Calculated properties

Crystal & Space group & Functional & E_form [eV/atom] \\
\hline
RbPbYTe3 & P21/m & r²SCAN+rVV10 & -1.19 \\
cubic CaLaAgAu & F-43m & r2SCAN & -0.59 \\
tetragonal MnFe4Ir15 & P4/mmm & r2SCAN & -0.12 \\
rhombohedral Hf2C & R-3m & r2SCAN & -0.74 \\
BaMg2Pd3 & P6/mmm & r2SCAN & -0.59 \\
rhombohedral Ba2La2NiW2O12 & R-3m & r²SCAN+U & -2.91 \\
monoclinic TlAt5 & Cm & r²SCAN+rVV10 & -0.14 \\
triclinic Mg2MnNbO6 & P1 & r²SCAN+U & -2.78 \\